{"formula": "Al_Hf near the a-HfO2/a-InGaZn4O7 interface", "case": "distance to interface 1 = 1.0 Å, in a-HfO2, O coordination number 5", "xc": "HISS", "remark": "one site in one model; shallow levels aren't counted", "thermodynamically stable charge state with E_F at the valence band maximum of amorphous InGaZn4O7 [e]": 1, "stable charge state at the CBM of amorphous InGaZn4O7 [e]": -1}